NbMo2O6 (P42/mnm) was studied in r2SCAN meta-GGA, where its theoretical band gap equals 0.00 eV. alpha-BeSO₄ (start: r²SCAN) was studied in GW (G0W0 from r2SCAN), where its theoretical band gap equals 11.08 eV. hexagonal HfBr₃ (P6₃/mcm) was studied in rVV10, where its theoretical band gap equals 0.00 eV. Ta2O3 (R-3) was studied in r2SCAN meta-GGA, where its theoretical band gap equals 0.62 eV. Within HSE06 hybrid DFT, AcBiTe (Pnma) is found to have a theoretical band gap of 0.00 eV. Within HSE06 hybrid DFT, hollandite Cr₄KO₈ is found to have a theoretical band gap of 0.00 eV. monoclinic AuBaTeF (P2₁/m) was studied in r2SCAN+rVV10, where its theoretical band gap equals 1.22 eV. Within HSE06 hybrid DFT, trigonal TlC₈F (P3) is found to have a theoretical band gap of 0.21 eV.